Calculated properties

r²SCAN run on Yb5CuSn3 (space group P63/mcm) finished: number of electrons in occupied 5s states per Sn atom = 1.2, tin 5s band centre (filled states only, Fermi level at zero) = -7.06 eV, number of electrons in occupied 5p states per Sn atom = 2.9, tin 5p band centre (filled states only, Fermi level at zero) = -1.61 eV
r²SCAN run on hexagonal Sc5Te3 (space group #193) finished: number of electrons in occupied 3d states per Sc atom = 2.1, scandium 3d band centre (filled states only, Fermi level at zero) = -1.88 eV, number of electrons in occupied 5s states per Te atom = 1.6, tellurium 5s band centre (filled states only, Fermi level at zero) = -13.23 eV, number of electrons in occupied 5p states per Te atom = 4.5, tellurium 5p band centre (filled states only, Fermi level at zero) = -5.03 eV